Computed values

Crystal	Space group	Method	Theoretical density [g/cm^3]	Average nearest-neighbor distance [Å]	Lattice parameter along the a axis [Å]	c [Å]	⟨d<sub>NN</sub>⟩ (Ta site, 6-fold coordination) [Å]
NaTaS3	R3c	DFT (PBEsol)	4.802	2.410	6.631	16.35	2.434